Computed values

gallium tantalate(010) surface (Pmc2₁), slab thickness = 15.0 Å | DFT-PBE | CBM depth below vacuum: 4.67 eV
Cd1 Cl4 Sn1 (C2/m), nanosheet, thickness of 2 layers | DFT (LDA) | CBM depth below vacuum: 4.24 eV